Computed values

Formula  Symmetry  Functional  Cohesive energy [eV atom⁻¹]
Al2SiSe  I-42d  AFQMC  4.016